Compound & Space group & System & Functional & Remark & Result \\
\hline
half-Heusler titanium cobalt antimonide & - & neutral titanium on the antimony site, 24-atom cell & DFT (PBEsol) & doubtful & calculated largest energy gap near the Fermi level 0.622 eV \\
Ti2MoWC2N2 & Pm & - & hybrid DFT (HSE06) & - & calculated bandgap 0.00 eV \\
BaCaSn2O6 & Fm-3m & - & vdW-DF2 & - & K_0 113 GPa \\
GaN & - & (110) film, about 8 Å thick, with B for the outermost Ga & LAK & - & E_vac − E_CBM 4.83 eV \\